Simulation summary

PBEsol gives orthorhombic Ni1 Si1 (010) in #59 (8.1 Å slab) a surface energy γ of 1.91 J m⁻².
LDA gives trigonal As2 Ga1 In2 P1 (11-20) in #156 (8.3 Å slab) (remark: doubtful: it includes the strain energy of another functional's geometry) a surface energy γ of 0.69 J m⁻².
PBE predicts that B2 PdAl (110) (4.4 Å slab) has a surface energy γ of 1.21 J m⁻².
In the lab, TiO2 (rutile, P42/mnm) shows a mean surface energy of 2.2 J/m² (anhydrous surface). PBEsol predicts that the (110) surface of rutile TiO2 in P42/mnm (6.4 Å film) (remark: doubtful: it includes the strain energy of another functional's geometry) has a surface energy γ of 0.41 J m⁻².